{"formula": "YPd4Sn3", "sg": "Pm", "xc": "r2SCAN", "partial DOS of Y 4d states at E_F per eV and Y atom": 0.45, "partial DOS of Pd 4d states at E_F per eV and Pd atom": 0.19, "partial DOS of Sn 5s states at E_F per eV and Sn atom": 0.090, "partial DOS of Sn 5p states at E_F per eV and Sn atom": 0.38}